GdCo2B2 (space group I4/mmm, #139), (100) face, 8.8 Å film by GGA-PBEsol => density of states within about 0.2 eV of the Fermi level 0.558 states/eV per atom, spin polarisation near the Fermi level 7.44 %, largest spin moment on one atom 6.985 μB
Ag8In2Sn (space group P-1, #2), neutral In-site vacancy (V_In), 33-atom cell by r²SCAN+SOC => density of states within about 0.4 eV of the Fermi level 0.278 states/eV per atom
Rh3Cu2Ag2 (space group Cmcm, #63) by PBEsol+DMFT => largest lasting moment of a d shell in the paramagnet 0.277 μB, largest instantaneous moment of a d shell 1.275 μB, mass enhancement of the quasiparticles 1.274
Co4PdPt2Mn2 (space group C2/m, #12) by HSE (remark: doubtful: it includes the strain energy of another functional's geometry) => energy of formation -0.27 eV/atom
Zr4ZnGaC2 (space group P-6m2, #187) by SevenNet-l3i5 (machine-learned potential) => volume 17.1 Å³/atom
MnAu3, (0001)-cut slab, about 9 Å thick, with Pd for the outermost Au by r²SCAN => largest spin moment on one atom 4.510 μB
ScBiTe3 (space group R3m), sheet, 1 layer by HSE06+D3 (remark: doubtful) => electron affinity 4.51 eV
Au2Sn (space group I4/mmm), (101) surface, 10.2 Å film by r²SCAN (remark: doubtful) => work function 4.31 eV